Computed values

With HSE12, we obtain for neutral antisite Ir on the Zn sublattice (next to 10 Zn) in IrLaZn$_{11}$ [P$\bar{1}$] (26 atoms per supercell) a density of states within about 0.4 eV of the Fermi level of 0.302 states/eV per atom.
Calculations on LaScTiIr2 [I-4m2] with r2SCAN meta-GGA yield a density of states within about 0.4 eV of the Fermi level of 0.869 states/eV per atom.